{"formula": "Si vacancy near the interface in a HfO₂/SiO₂/Si(110) stack", "case": "2.7 Å into the Si from interface 4, the lower (110) face of Si against SiO2, at a site bonded to 4 Si", "xc": "TASK", "remark": "one site in one model; a nearby site is lower; a lower state of another sort isn't counted; the same calculation in HSE06 missed its lab check", "defect effective U parameter centered on charge state -1 [eV]": 0.51}